cubic BN [F-43m], Mg_B–Vac_N pair, charge +1, spin 1/2, about C3v symmetry, nucleus: B with 4 N at 1.55 to 1.57 Å, 2.56 Å from the atom with the most spin, mean of 3 alike by DFT-HSE06 (remark: in a test radical the isotropic part was over 25% off the all-electron value) => principal ¹¹B hyperfine coupling constant of smallest magnitude 1.61 MHz, intermediate-magnitude principal value of A(¹¹B) 1.65 MHz, ¹¹B principal hyperfine component A_zz (largest in magnitude) 3.83 MHz, core-polarization correction to the ¹¹B Fermi-contact hyperfine coupling -0.14 MHz